compound	system	method	remark	proportion of the band due to the named motion [%]
OH/NH-terminated β-Si3N4(0001) (6.0 OH nm⁻², 6.0 NH nm⁻²)	band of the symmetric Hf-Cl stretch of Cl bonded to Hf (one mode per cell) at the reacting site after the step O-H* + HfCl4 → O-HfCl3* + HCl, cell area 1.5 nm²	r2SCAN+rVV10	the product may have lower forms; less sure, as it couples to atoms that were held	76